interstitial Si near the interface of Si4O5N2 on Si(001), 4.4 Å into the amorphous Si4O5N2 from interface 1, bonded to 1 N + 1 O at charge +2, bonded to 1 H + 1 N + 1 O + 1 Si at charge 0, Fermi level at the VBM of Si, against Si
functional: HISS
remark: one site in one model; not checked against measurements
formation energy (charge +2): 3.40 eV
formation energy (charge +1): 2.82 eV

adsorbed CH<sub>2</sub>CHC on Ir(100)
functional: RPBE//rev-vdW-DF2
remark: the same calculation in rev-vdW-DF2 missed its lab check
formation energy (against CH4(g) and H2(g)): 3.25 eV

an O vacancy near the interface of SiO2 on the polar faces of Al0.25Ga0.75N, 4.4 Å into the amorphous SiO2 from interface 1, the metal face, (0001), of Al0.25Ga0.75N against SiO2, at a site bonded to 2 Si, Fermi level at the VBM of Al0.25Ga0.75N, against O2 molecules
functional: r2SCAN meta-GGA
remark: one site in one model; includes a wider rearrangement of the stack; not converged with the cell's size; not checked against measurements
formation energy (charge +2): 1.12 eV
formation energy (charge +1): 2.92 eV

atomic H adsorbed on Ru(10-15) precovered with 1.8 chd per nm², 1.69 nm² cell, chd: 1,3-cyclohexadiene
functional: optB88-vdW//rev-vdW-DF2
remark: the same calculation in rev-vdW-DF2 missed its lab check on clean surfaces
formation energy (against H2(g)): -0.58 eV

an As vacancy near the interface of Al2O3 on In-terminated InAs(001), 5.1 Å into the InAs from interface 1, the upper cation-terminated (001) face of InAs against Al2O3, at a site bonded to 4 In, Fermi level at the VBM of InAs, against grey As
functional: HSE06 hybrid DFT
remark: one site in one model; the defect moves or rebonds away from this site; not checked against measurements
formation energy (charge -3): 5.71 eV

O interstitial near the amorphous ZrO<sub>2</sub>/amorphous SiO<sub>2</sub> interface, 0.6 Å into the amorphous ZrO2 from interface 1, bonded to 2 O at charge +2, bonded to 2 Si + 1 Zr at charge -2, Fermi level at the VBM of amorphous ZrO2, against O2 molecules
functional: HSE06 hybrid DFT
remark: one site in one model; includes a wider rearrangement of the stack; the defect moves or rebonds away from this site; not converged with the cell's size; its depth differs with its charge; not checked against measurements
formation energy (charge -1): 3.17 eV

O_i in a-InGaZnO<sub>4</sub> (quench rate 270 K/ps), at a site where it rests at charge 0 as a peroxide ion, with O bonded to Zn at 2.00 Å, In at 2.09 Å, and O bonded to In at 2.12 Å, Zn at 2.27 Å, Zn at 2.32 Å, Fermi level at the conduction band minimum, against ½O2
functional: HISS
remark: a learned potential made the glass; not checked against measurements, and a related check on crystals missed; one site in one model; includes a lasting rearrangement of the glass
formation energy (charge -2): -2.62 eV

chlorine interstitial defect in a-In-Ga-O, In/Ga = 3/1, mean over sites, Fermi level at the conduction band minimum, against ½Cl2
functional: r2SCAN meta-GGA
remark: a learned potential made the glass; not checked against measurements
formation energy (charge -1): -0.03 eV

SiH<sub>2</sub>Cl on the Si-terminated (10-12) surface of NbSi<sub>2</sub> precovered with 6.5 Br/nm², 1.53 nm² cell
functional: r2SCAN+rVV10//rev-vdW-DF2
remark: the same calculation in rev-vdW-DF2 missed its lab check on clean surfaces; the surface itself rearranges
formation energy (against SiH4(g), HCl(g) and H2(g)): -0.77 eV
change in adsorption energy from the clean surface (positive if weaker): 1.08 eV

ruthenium monosilicide (RuSi) (space group #221), neutral vacancy on the ruthenium sublattice (V<sub>Ru</sub>), rich limits set by the pure elements or spontaneous vacancies, ignoring other compounds
functional: PBEsol on r2SCAN geometries
remark: not checked against measurements
formation energy (Ru-rich): 1.52 eV
formation energy (Si-rich): 0.60 eV

Si on C's site near the interface of nitrided SiO2 on the polar faces of 4H-SiC, 0.4 Å into the 4H-SiC from interface 2, the C face, (000-1), of 4H-SiC against nitrided SiO2, at a site bonded to 1 O + 3 Si, Fermi level at the VBM of 4H-SiC, against Si and graphite
functional: r2SCAN meta-GGA
remark: one site in one model; a charge may be bound only by the small cell; not checked against measurements
formation energy (charge -1): 3.37 eV
formation energy (charge -2): 6.86 eV

near-interface V_In in a pseudomorphic In<sub>0.5</sub>Ga<sub>0.5</sub>As/InP(001) heterostructure, 2.2 Å into the In0.5Ga0.5As from interface 1, at a site bonded to 4 As, Fermi level at the VBM of In0.5Ga0.5As, against tetragonal In
functional: HISS
remark: one site in one model; the defect moves or rebonds away from this site; not converged with the cell's size; a hybrid's energy for a metal is a doubtful reference; not checked against measurements
formation energy (charge 0): 4.01 eV